A sheet of InOCl in Pmmn (1 layer) was studied in r2SCAN+rVV10, where its CBM depth below vacuum equals 4.8 eV.

Within optB88-vdW, a sheet of GeBiSbTe4 in R3m (1 layer) (remark: doubtful) is found to have a CBM depth below vacuum of 4.5 eV.

Within PBE+D3(BJ), a sheet of Sb2OS2 in P4/nmm (2 layers) is found to have a CBM depth below vacuum of 4.3 eV.

Within RPBE+D3(BJ), the (001) orthorhombic AgCsCl2 surface (film 5.8 angstroms in thickness) is found to have a CBM depth below vacuum of 2.4 eV.